Relaxed structures from a DFT study of CH3 adsorbed on Al-terminated γ-TiAl(110) precovered with 4.4 Al(CH3) per nm²

They can include metastable forms and reference structures, such as a clean host or a free molecule. Learned potentials proposed many of the starting structures, and made any amorphous part.

A slab (Al54C7H21Ti36), relaxed in rev-vdW-DF2 with the first 48 atoms held:
118
Lattice="12.1905 0 0 -4.0635 11.2331 0 0 0 25" pbc="T T F"
Al 0 1.404 6
Al 4.064 1.404 6
Al 8.127 1.404 6
Al 0 4.212 6
Al 4.064 4.212 6
Al 8.127 4.212 6
Al 0 7.021 6
Al 4.064 7.021 6
Al 8.127 7.021 6
Al 0 9.829 6
Al 4.064 9.829 6
Al 8.127 9.829 6
Ti 2.032 0 7.404
Ti 6.095 0 7.404
Ti 10.159 0 7.404
Ti 2.032 2.808 7.404
Ti 6.095 2.808 7.404
Ti 10.159 2.808 7.404
Ti -2.032 5.617 7.404
Ti 2.032 5.617 7.404
Ti 6.095 5.617 7.404
Ti -2.032 8.425 7.404
Ti 2.032 8.425 7.404
Ti 6.095 8.425 7.404
Al 0 1.404 8.808
Al 4.064 1.404 8.808
Al 8.127 1.404 8.808
Al 0 4.212 8.808
Al 4.064 4.212 8.808
Al 8.127 4.212 8.808
Al 0 7.021 8.808
Al 4.064 7.021 8.808
Al 8.127 7.021 8.808
Al 0 9.829 8.808
Al 4.064 9.829 8.808
Al 8.127 9.829 8.808
Ti 2.032 0 10.212
Ti 6.095 0 10.212
Ti 10.159 0 10.212
Ti 2.032 2.808 10.212
Ti 6.095 2.808 10.212
Ti 10.159 2.808 10.212
Ti -2.032 5.617 10.212
Ti 2.032 5.617 10.212
Ti 6.095 5.617 10.212
Ti -2.032 8.425 10.212
Ti 2.032 8.425 10.212
Ti 6.095 8.425 10.212
Al -0.008 1.416 11.607
Al 4.065 1.399 11.606
Al 8.134 1.399 11.619
Al -0.004 4.234 11.621
Al 4.066 4.198 11.593
Al 8.127 4.221 11.622
Al 0.014 7.017 11.638
Al 4.065 7.038 11.633
Al 8.113 7.019 11.634
Al 0.004 9.819 11.614
Al 4.064 9.839 11.628
Al 8.123 9.818 11.611
Ti 2.016 0.016 12.979
Ti 2.023 2.82 12.969
Ti 6.1 2.788 12.969
Ti 10.162 2.83 12.986
Ti 2.115 5.612 13.05
Ti 6.031 5.614 13.024
Ti -2.034 8.4 12.989
Ti 2.068 8.438 13.047
Ti 6.063 8.44 13.045
Ti 6.068 0.001 13.082
Ti 10.205 0 13.061
Ti 10.14 5.64 13.133
Al 0.019 1.427 14.309
Al 4.011 1.388 14.292
Al 8.161 1.4 14.296
Al 4.096 4.166 14.275
Al 8.069 4.216 14.311
Al 0.026 4.25 14.3
Al 0.108 7.013 14.325
Al 8.005 7.009 14.335
Al -0.101 9.84 14.291
Al 8.223 9.847 14.294
Al 4.071 9.889 14.306
Al 4.077 7.026 14.695
Al 6.081 2.647 15.578
Al 2.048 2.899 15.585
Al 10.168 2.908 15.587
Al -2.039 8.079 15.58
Al 1.985 8.816 15.624
Al 6.147 8.827 15.628
C 4.09 6.652 16.705
H 3.207 6.028 16.932
H 4.983 6.037 16.921
H 4.089 7.49 17.417
C 6.065 2.613 17.555
C 2.035 2.912 17.562
C 10.148 2.882 17.563
C -2.037 8.088 17.557
C 1.803 9.098 17.572
C 6.331 9.132 17.573
H 0.947 9.755 17.788
H 7.151 9.838 17.775
H 5.476 1.758 17.921
H 9.781 1.91 17.93
H 1.511 3.805 17.938
H -2.092 9.121 17.937
H 1.511 2.025 17.951
H 7.082 2.525 17.964
H 3.054 2.917 17.975
H -1.038 3.044 17.98
H 5.614 3.534 17.956
H 9.484 3.666 17.959
H 9.29 7.535 17.958
H -1.12 7.63 17.958
H 2.706 9.567 17.991
H 5.407 9.552 17.999
H 1.643 8.144 18.098
H 6.552 8.193 18.104

A slab (Al54C7H21Ti36), relaxed in rev-vdW-DF2 with the first 48 atoms held:
118
Lattice="12.1905 0 0 -4.0635 11.2331 0 0 0 25" pbc="T T F"
Al 0 1.404 6
Al 4.064 1.404 6
Al 8.127 1.404 6
Al 0 4.212 6
Al 4.064 4.212 6
Al 8.127 4.212 6
Al 0 7.021 6
Al 4.064 7.021 6
Al 8.127 7.021 6
Al 0 9.829 6
Al 4.064 9.829 6
Al 8.127 9.829 6
Ti 2.032 0 7.404
Ti 6.095 0 7.404
Ti 10.159 0 7.404
Ti 2.032 2.808 7.404
Ti 6.095 2.808 7.404
Ti 10.159 2.808 7.404
Ti -2.032 5.617 7.404
Ti 2.032 5.617 7.404
Ti 6.095 5.617 7.404
Ti -2.032 8.425 7.404
Ti 2.032 8.425 7.404
Ti 6.095 8.425 7.404
Al 0 1.404 8.808
Al 4.064 1.404 8.808
Al 8.127 1.404 8.808
Al 0 4.212 8.808
Al 4.064 4.212 8.808
Al 8.127 4.212 8.808
Al 0 7.021 8.808
Al 4.064 7.021 8.808
Al 8.127 7.021 8.808
Al 0 9.829 8.808
Al 4.064 9.829 8.808
Al 8.127 9.829 8.808
Ti 2.032 0 10.212
Ti 6.095 0 10.212
Ti 10.159 0 10.212
Ti 2.032 2.808 10.212
Ti 6.095 2.808 10.212
Ti 10.159 2.808 10.212
Ti -2.032 5.617 10.212
Ti 2.032 5.617 10.212
Ti 6.095 5.617 10.212
Ti -2.032 8.425 10.212
Ti 2.032 8.425 10.212
Ti 6.095 8.425 10.212
Al -0.008 1.416 11.607
Al 4.065 1.4 11.606
Al 8.134 1.4 11.619
Al -0.004 4.234 11.621
Al 4.066 4.198 11.593
Al 8.127 4.221 11.622
Al 0.014 7.018 11.637
Al 4.065 7.038 11.633
Al 8.113 7.019 11.635
Al 0.004 9.819 11.614
Al 4.065 9.84 11.628
Al 8.123 9.819 11.612
Ti 2.016 0.016 12.98
Ti 2.023 2.82 12.969
Ti 6.1 2.79 12.969
Ti 10.162 2.831 12.986
Ti 2.115 5.613 13.049
Ti 6.03 5.615 13.025
Ti -2.034 8.401 12.989
Ti 2.068 8.439 13.047
Ti 6.063 8.44 13.045
Ti 6.069 0.002 13.081
Ti 10.204 0.001 13.061
Ti 10.141 5.64 13.133
Al 0.018 1.428 14.308
Al 4.013 1.389 14.292
Al 8.16 1.401 14.297
Al 4.095 4.167 14.275
Al 8.07 4.218 14.31
Al 0.027 4.251 14.3
Al 0.107 7.015 14.325
Al 8.006 7.01 14.336
Al -0.1 9.841 14.29
Al 8.222 9.848 14.295
Al 4.072 9.89 14.306
Al 4.075 7.027 14.695
Al 6.081 2.655 15.578
Al 2.048 2.896 15.585
Al 10.168 2.911 15.587
Al -2.04 8.085 15.58
Al 1.986 8.818 15.624
Al 6.146 8.825 15.628
C 4.083 6.652 16.705
H 3.2 6.027 16.928
H 4.976 6.038 16.924
H 4.08 7.49 17.418
C 6.066 2.625 17.555
C 2.033 2.905 17.562
C 10.148 2.89 17.563
C -2.026 8.098 17.557
C 1.802 9.104 17.571
C 6.326 9.128 17.574
H 0.965 9.788 17.782
H 7.162 9.814 17.781
H 5.543 1.727 17.922
H 9.732 1.94 17.933
H 1.477 2.035 17.948
H 1.54 3.815 17.94
H -1.921 9.128 17.934
H 7.086 2.616 17.966
H 3.051 2.872 17.977
H -1.03 3.002 17.979
H 5.545 3.509 17.955
H 9.526 3.709 17.956
H -1.185 7.508 17.951
H 9.232 7.682 17.967
H 2.716 9.545 17.996
H 5.409 9.572 17.992
H 1.607 8.156 18.096
H 6.518 8.185 18.107

A slab (Al54C7H21Ti36), relaxed in rev-vdW-DF2 with the first 48 atoms held:
118
Lattice="12.1905 0 0 -4.0635 11.2331 0 0 0 25" pbc="T T F"
Al 0 1.404 6
Al 4.064 1.404 6
Al 8.127 1.404 6
Al 0 4.212 6
Al 4.064 4.212 6
Al 8.127 4.212 6
Al 0 7.021 6
Al 4.064 7.021 6
Al 8.127 7.021 6
Al 0 9.829 6
Al 4.064 9.829 6
Al 8.127 9.829 6
Ti 2.032 0 7.404
Ti 6.095 0 7.404
Ti 10.159 0 7.404
Ti 2.032 2.808 7.404
Ti 6.095 2.808 7.404
Ti 10.159 2.808 7.404
Ti -2.032 5.617 7.404
Ti 2.032 5.617 7.404
Ti 6.095 5.617 7.404
Ti -2.032 8.425 7.404
Ti 2.032 8.425 7.404
Ti 6.095 8.425 7.404
Al 0 1.404 8.808
Al 4.064 1.404 8.808
Al 8.127 1.404 8.808
Al 0 4.212 8.808
Al 4.064 4.212 8.808
Al 8.127 4.212 8.808
Al 0 7.021 8.808
Al 4.064 7.021 8.808
Al 8.127 7.021 8.808
Al 0 9.829 8.808
Al 4.064 9.829 8.808
Al 8.127 9.829 8.808
Ti 2.032 0 10.212
Ti 6.095 0 10.212
Ti 10.159 0 10.212
Ti 2.032 2.808 10.212
Ti 6.095 2.808 10.212
Ti 10.159 2.808 10.212
Ti -2.032 5.617 10.212
Ti 2.032 5.617 10.212
Ti 6.095 5.617 10.212
Ti -2.032 8.425 10.212
Ti 2.032 8.425 10.212
Ti 6.095 8.425 10.212
Al 0.003 1.391 11.593
Al 4.063 1.413 11.622
Al 8.123 1.425 11.621
Al 0.001 4.23 11.633
Al 4.049 4.211 11.634
Al 8.141 4.209 11.637
Al 0.001 7.032 11.628
Al 4.059 7.01 11.611
Al 8.131 7.01 11.613
Al 0.007 9.824 11.618
Al 4.056 9.841 11.607
Al 8.129 9.825 11.606
Ti 6.098 0.021 12.986
Ti 10.15 0.013 12.968
Ti 1.969 2.807 13.023
Ti -1.996 5.63 13.047
Ti 2 5.633 13.045
Ti 6.092 5.592 12.989
Ti 6.08 8.44 12.977
Ti -2.026 11.214 12.969
Ti 6.075 2.832 13.132
Ti 10.242 2.803 13.052
Ti -2.061 8.427 13.082
Ti 2.078 8.426 13.062
Al 0.036 1.36 14.274
Al 4.006 1.407 14.312
Al 8.148 1.443 14.299
Al 3.942 4.202 14.337
Al 8.232 4.206 14.325
Al 4.16 7.04 14.295
Al 8.027 7.032 14.29
Al 0.007 7.082 14.305
Al 0.032 9.824 14.295
Al 8.072 9.814 14.292
Al 4.087 9.853 14.309
Al 0.016 4.218 14.695
Al 6.105 0.084 15.587
Al 10.176 0.111 15.584
Al 6.086 5.279 15.581
Al -2.078 6.003 15.624
Al 2.083 6.023 15.628
Al -2.047 11.067 15.578
C 0.029 3.845 16.705
H -0.853 3.219 16.932
H 0.923 3.233 16.922
H 0.026 4.683 17.417
C 6.087 0.043 17.563
C 10.165 0.14 17.561
C 6.1 5.304 17.558
C -2.261 6.285 17.572
C 2.26 6.332 17.573
C -2.064 11.03 17.554
H 3.096 7.019 17.779
H 9.096 6.973 17.784
H 9.628 1.028 17.929
H 6.222 6.335 17.927
H -2.679 10.191 17.918
H 1.691 10.288 17.92
H 7.086 0.235 17.981
H 11.184 0.163 17.973
H 1.575 0.73 17.958
H 5.397 0.8 17.967
H 6.932 4.703 17.956
H 5.161 4.907 17.971
H -1.344 6.719 17.999
H 1.343 6.777 17.988
H 5.591 10.482 17.959
H -1.05 10.91 17.963
H 9.729 5.336 18.093
H 2.451 5.391 18.11

A slab (Al54C7H21Ti36), relaxed in rev-vdW-DF2 with the first 48 atoms held:
118
Lattice="12.1905 0 0 -4.0635 11.2331 0 0 0 25" pbc="T T F"
Al 0 1.404 6
Al 4.064 1.404 6
Al 8.127 1.404 6
Al 0 4.212 6
Al 4.064 4.212 6
Al 8.127 4.212 6
Al 0 7.021 6
Al 4.064 7.021 6
Al 8.127 7.021 6
Al 0 9.829 6
Al 4.064 9.829 6
Al 8.127 9.829 6
Ti 2.032 0 7.404
Ti 6.095 0 7.404
Ti 10.159 0 7.404
Ti 2.032 2.808 7.404
Ti 6.095 2.808 7.404
Ti 10.159 2.808 7.404
Ti -2.032 5.617 7.404
Ti 2.032 5.617 7.404
Ti 6.095 5.617 7.404
Ti -2.032 8.425 7.404
Ti 2.032 8.425 7.404
Ti 6.095 8.425 7.404
Al 0 1.404 8.808
Al 4.064 1.404 8.808
Al 8.127 1.404 8.808
Al 0 4.212 8.808
Al 4.064 4.212 8.808
Al 8.127 4.212 8.808
Al 0 7.021 8.808
Al 4.064 7.021 8.808
Al 8.127 7.021 8.808
Al 0 9.829 8.808
Al 4.064 9.829 8.808
Al 8.127 9.829 8.808
Ti 2.032 0 10.212
Ti 6.095 0 10.212
Ti 10.159 0 10.212
Ti 2.032 2.808 10.212
Ti 6.095 2.808 10.212
Ti 10.159 2.808 10.212
Ti -2.032 5.617 10.212
Ti 2.032 5.617 10.212
Ti 6.095 5.617 10.212
Ti -2.032 8.425 10.212
Ti 2.032 8.425 10.212
Ti 6.095 8.425 10.212
Al -0.001 1.395 11.609
Al 4.073 1.439 11.593
Al 8.121 1.378 11.61
Al 0 4.186 11.584
Al 8.124 4.206 11.604
Al 4.069 4.256 11.623
Al 0 7.011 11.596
Al 8.128 7.02 11.625
Al 0.002 9.843 11.591
Al 4.066 9.805 11.643
Al 8.123 9.832 11.63
Al 4.059 7.042 11.67
Ti -2 8.422 12.937
Ti 6.022 0.011 13.038
Ti 2.077 0.053 12.968
Ti 2.042 2.85 12.965
Ti 6.094 2.834 12.972
Ti 10.148 2.752 12.95
Ti -1.986 5.569 12.962
Ti 1.908 5.61 13.098
Ti 6.166 5.657 13.111
Ti 1.873 8.423 13.094
Ti 6.129 11.197 13.127
Ti 6.226 8.421 13.334
Al 0.092 1.39 14.299
Al 8.083 1.373 14.28
Al 4.019 1.456 14.311
Al -0.087 4.16 14.277
Al 8.202 4.188 14.301
Al 4.08 4.28 14.291
Al 3.9 7.023 14.312
Al -0.147 9.88 14.324
Al 3.945 9.853 14.261
Al 8.425 9.859 14.349
Al 8.442 6.98 14.358
Al -0.259 6.995 14.714
Al 10.171 2.548 15.564
Al 6.095 2.813 15.577
Al 2.016 3.075 15.577
Al 6.146 6.936 15.655
Al 1.935 8.643 15.666
Al 6.142 9.88 15.671
C -0.494 6.857 16.718
H -1.33 6.15 16.866
H -0.784 7.806 17.198
H 0.376 6.45 17.261
C 6.096 2.65 17.548
C 10.198 2.709 17.535
C 2.034 3.13 17.553
C 6.151 6.546 17.597
C 2.171 8.872 17.611
C 6.099 10.248 17.617
H 6.156 1.582 17.816
H 10.355 3.764 17.811
H 6.24 5.467 17.79
H 2.924 9.649 17.819
H 5.488 11.135 17.84
H 2.715 3.92 17.907
H 11.011 2.115 17.977
H 2.383 2.172 17.969
H 9.25 2.377 17.985
H 5.177 3.058 17.995
H 6.957 3.161 18.004
H 1.033 3.337 17.959
H 7.113 10.431 18.008
H 5.218 6.896 18.067
H 6.991 7.051 18.098
H 2.516 7.934 18.075
H 1.23 9.161 18.102
H 5.675 9.396 18.169

A slab (Al54C7H21Ti36), relaxed in rev-vdW-DF2 with the first 48 atoms held:
118
Lattice="12.1905 0 0 -4.0635 11.2331 0 0 0 25" pbc="T T F"
Al 0 1.404 6
Al 4.064 1.404 6
Al 8.127 1.404 6
Al 0 4.212 6
Al 4.064 4.212 6
Al 8.127 4.212 6
Al 0 7.021 6
Al 4.064 7.021 6
Al 8.127 7.021 6
Al 0 9.829 6
Al 4.064 9.829 6
Al 8.127 9.829 6
Ti 2.032 0 7.404
Ti 6.095 0 7.404
Ti 10.159 0 7.404
Ti 2.032 2.808 7.404
Ti 6.095 2.808 7.404
Ti 10.159 2.808 7.404
Ti -2.032 5.617 7.404
Ti 2.032 5.617 7.404
Ti 6.095 5.617 7.404
Ti -2.032 8.425 7.404
Ti 2.032 8.425 7.404
Ti 6.095 8.425 7.404
Al 0 1.404 8.808
Al 4.064 1.404 8.808
Al 8.127 1.404 8.808
Al 0 4.212 8.808
Al 4.064 4.212 8.808
Al 8.127 4.212 8.808
Al 0 7.021 8.808
Al 4.064 7.021 8.808
Al 8.127 7.021 8.808
Al 0 9.829 8.808
Al 4.064 9.829 8.808
Al 8.127 9.829 8.808
Ti 2.032 0 10.212
Ti 6.095 0 10.212
Ti 10.159 0 10.212
Ti 2.032 2.808 10.212
Ti 6.095 2.808 10.212
Ti 10.159 2.808 10.212
Ti -2.032 5.617 10.212
Ti 2.032 5.617 10.212
Ti 6.095 5.617 10.212
Ti -2.032 8.425 10.212
Ti 2.032 8.425 10.212
Ti 6.095 8.425 10.212
Al 0.008 1.424 11.616
Al 4.053 1.38 11.615
Al 8.129 1.409 11.602
Al -0.005 4.241 11.626
Al 4.061 4.194 11.593
Al 8.132 4.197 11.621
Al 4.055 7.032 11.585
Al 8.128 7.009 11.606
Al 0.008 9.801 11.627
Al 8.125 9.831 11.606
Al 4.058 9.859 11.609
Al 0.009 7.023 11.677
Ti 6.048 5.632 12.937
Ti 6.072 8.404 12.931
Ti 10.178 0.043 12.954
Ti 6.089 2.768 12.952
Ti 2.029 2.852 12.981
Ti -2.042 11.185 12.991
Ti 10.173 2.824 13.135
Ti 2.185 5.647 13.11
Ti 10.072 5.612 13.125
Ti -2.139 8.393 13.11
Ti 2.176 8.437 13.13
Ti 2.018 11.224 13.117
Al 3.926 1.354 14.32
Al 8.123 1.406 14.266
Al 0.137 1.456 14.329
Al 4.211 4.188 14.282
Al 7.917 4.237 14.308
Al 0.063 4.341 14.262
Al -0.045 9.709 14.261
Al 4.268 9.845 14.287
Al 7.956 9.811 14.306
Al 0.049 7.026 14.356
Al 7.966 7.01 14.367
Al 4.238 7.026 14.774
Al 10.214 0.523 15.576
Al 6.034 2.311 15.574
Al 2.104 3.308 15.596
Al -2.099 10.744 15.596
Al 10.122 3.699 15.663
Al 2.088 10.288 15.652
C 4.413 6.964 16.765
H 5.107 6.161 17.07
H 3.438 6.761 17.239
H 4.797 7.912 17.178
C 10.134 0.333 17.548
C 6.098 2.493 17.547
C 2.048 3.359 17.571
C 10.11 4.03 17.61
C 2.093 10.037 17.61
C -2.031 10.704 17.571
H 5.984 3.555 17.82
H 10.098 5.116 17.795
H 2.083 8.96 17.839
H 6.146 10.499 17.815
H 1.732 4.36 17.904
H -1.711 9.707 17.912
H 2.751 0.209 17.96
H 9.186 0.718 17.954
H 10.957 0.869 18.044
H 5.29 1.927 18.034
H 7.054 2.137 17.956
H 1.332 2.625 17.973
H 3.035 3.152 18.01
H -3.015 10.917 18.016
H -1.187 3.612 18.096
H 9.222 3.593 18.09
H 1.208 10.496 18.077
H 2.991 10.473 18.073

A slab (Al54C6H18Ti36), relaxed in rev-vdW-DF2 with the first 48 atoms held:
114
Lattice="12.1905 0 0 -4.0635 11.2331 0 0 0 25" pbc="T T F"
Al 0 1.404 6
Al 4.064 1.404 6
Al 8.127 1.404 6
Al 0 4.212 6
Al 4.064 4.212 6
Al 8.127 4.212 6
Al 0 7.021 6
Al 4.064 7.021 6
Al 8.127 7.021 6
Al 0 9.829 6
Al 4.064 9.829 6
Al 8.127 9.829 6
Ti 2.032 0 7.404
Ti 6.095 0 7.404
Ti 10.159 0 7.404
Ti 2.032 2.808 7.404
Ti 6.095 2.808 7.404
Ti 10.159 2.808 7.404
Ti -2.032 5.617 7.404
Ti 2.032 5.617 7.404
Ti 6.095 5.617 7.404
Ti -2.032 8.425 7.404
Ti 2.032 8.425 7.404
Ti 6.095 8.425 7.404
Al 0 1.404 8.808
Al 4.064 1.404 8.808
Al 8.127 1.404 8.808
Al 0 4.212 8.808
Al 4.064 4.212 8.808
Al 8.127 4.212 8.808
Al 0 7.021 8.808
Al 4.064 7.021 8.808
Al 8.127 7.021 8.808
Al 0 9.829 8.808
Al 4.064 9.829 8.808
Al 8.127 9.829 8.808
Ti 2.032 0 10.212
Ti 6.095 0 10.212
Ti 10.159 0 10.212
Ti 2.032 2.808 10.212
Ti 6.095 2.808 10.212
Ti 10.159 2.808 10.212
Ti -2.032 5.617 10.212
Ti 2.032 5.617 10.212
Ti 6.095 5.617 10.212
Ti -2.032 8.425 10.212
Ti 2.032 8.425 10.212
Ti 6.095 8.425 10.212
Al 0 1.402 11.616
Al 4.064 1.403 11.617
Al 8.126 1.405 11.615
Al 0 4.211 11.616
Al 4.063 4.213 11.617
Al 8.127 4.215 11.616
Al 0 7.022 11.616
Al 4.064 7.019 11.616
Al 8.128 7.019 11.617
Al 0 9.831 11.616
Al 4.064 9.828 11.615
Al 8.127 9.83 11.617
Ti 2.031 2.804 12.993
Ti 6.095 2.811 12.993
Ti 10.158 2.809 12.993
Ti -2.031 8.428 12.993
Ti 2.032 8.425 12.993
Ti 6.095 8.421 12.993
Ti 2.031 0 13.067
Ti 10.152 0.001 13.05
Ti -2.025 5.615 13.053
Ti 2.026 5.617 13.05
Ti 6.094 5.617 13.067
Ti 2.039 11.232 13.053
Al -0.01 1.394 14.308
Al 4.077 1.398 14.309
Al 8.124 1.402 14.313
Al 0.007 4.214 14.314
Al 4.05 4.216 14.31
Al 8.134 4.223 14.308
Al -0.004 7.019 14.314
Al 4.054 7.01 14.309
Al 8.14 7.015 14.309
Al 0.008 9.839 14.308
Al 4.07 9.831 14.313
Al 8.113 9.833 14.31
Al 2.033 2.756 15.599
Al 6.099 2.849 15.599
Al 10.162 2.816 15.6
Al 2.029 8.429 15.6
Al 6.091 8.376 15.599
Al -2.034 8.47 15.598
C 2.018 2.722 17.576
C 10.143 2.824 17.577
C 6.082 2.866 17.576
C 2.047 8.426 17.577
C 6.109 8.352 17.576
C -2.016 8.502 17.576
H 1.443 1.856 17.94
H 6.73 7.521 17.947
H -1.473 9.388 17.94
H 5.672 1.921 17.967
H 9.559 1.974 17.964
H 3.035 2.653 17.988
H 11.158 2.757 17.993
H 7.093 2.995 17.989
H 1.548 3.633 17.978
H 5.453 3.688 17.951
H 9.681 3.75 17.954
H 2.484 7.488 17.956
H -1.513 7.608 17.976
H 5.097 8.231 17.989
H -3.035 8.534 17.989
H 1.034 8.52 17.992
H 2.654 9.261 17.962
H 6.529 9.291 17.971
